{"formula": "single layer SiGeS2 of SnS type (upper: Si and S, lower: Ge and S)", "case": "relaxed from a polar initial structure", "xc": "DFT (PBEsol)", "remark": "not checked against measurements; the polarization's branch is taken from another method; another form is lower than the polar one", "in-plane polarization P_2D [pC/m]": 565, "effective charge from the dipole moment per metal atom divided by its polar displacement [e]": 4.4}
{"formula": "two-dimensional GeSe monolayer with the SnS-type lattice", "case": "under -4% biaxial strain, relaxed from a polar initial structure", "xc": "r2SCAN+rVV10", "remark": "not checked against measurements; the polarization's branch is taken from another method; another form is lower than the polar one", "in-plane polarization P_2D [pC/m]": 517, "effective charge from the dipole moment per metal atom divided by its polar displacement [e]": 5.6}